crystal & case & method & h_Zr above the clean-surface top atomic plane [angstrom] & off-centre displacement of the zirconium atom [angstrom] & shortest Zr–Si distance [angstrom] & Bader effective charge of Zr [e] & maximum displacement of the host atoms [angstrom] \\
\hline
Zr_Co in CoSi$_2$(110) (top surface layer, Co/Si-terminated) & Zr displaced from the lattice site after relaxation & rev-vdW-DF2 & 0.90 & 0.90 & 2.67 & 1.17 & 0.27 \\